Task: estimate the r2SCAN meta-GGA result for the Ti3FeRh2(110) surface (P4/mmm, no. 123) (6.2 Å thick).
Answer: ⟨d_NN⟩ 2.529 Å, slab thickness between the outermost nuclei 4.333 Å and shortest interatomic contact 2.389 Å

Q: What does DFT (PBEsol) give for the Mn3Rh2Pt(10-10) surface (P-3m1, no. 164) (3.7 Å thick)?
A: The ⟨d_NN⟩ is 2.489 Å, the slab thickness between the outermost nuclei is 2.701 Å and the shortest interatomic contact is 2.405 Å.

Q: What does DFT (PBEsol) give for a (0001)-oriented film of MnIr2Al4 (about 13 Å thick, orientation given in the ordered crystal's axes, with gallium in place of the outermost aluminum)?
A: The ⟨d_NN⟩ is 2.508 Å, the thickness between the outermost atoms is 11.75 Å and the nearest-neighbour distance from a substitution site to the rest of the slab is 2.579 Å.

Task: estimate the r2SCAN meta-GGA result for the Sc4ZrN4(100) surface (I4/m, no. 87) (10.7 Å thick).
Answer: ⟨d_NN⟩ 2.135 Å, slab thickness between the outermost nuclei 9.882 Å and shortest interatomic contact 2.001 Å

Q: What does r2SCAN meta-GGA give for the A15 Cr(001) surface (10.7 Å thick)?
A: The ⟨d_NN⟩ is 2.301 Å and the slab thickness between the outermost nuclei is 8.898 Å.

Q: What does r2SCAN meta-GGA give for the Hf2CuZn6(0001) surface (P-3m1, no. 164) (11.1 Å thick)?
A: The ⟨d_NN⟩ is 2.538 Å, the slab thickness between the outermost nuclei is 9.315 Å and the shortest interatomic contact is 2.439 Å.

Task: estimate the r2SCAN meta-GGA result for the HfCoSi(001) surface (Pnma, no. 62) (10.5 Å thick).
Answer: ⟨d_NN⟩ 2.412 Å, slab thickness between the outermost nuclei 9.300 Å and shortest interatomic contact 2.244 Å

Task: estimate the HSE06 hybrid DFT result for the (001) surface of ScWN3 (P21/m) (15.0 Å film).
Answer: ⟨d_NN⟩ 1.905 Å, slab thickness between the outermost nuclei 13.31 Å and shortest interatomic contact 1.785 Å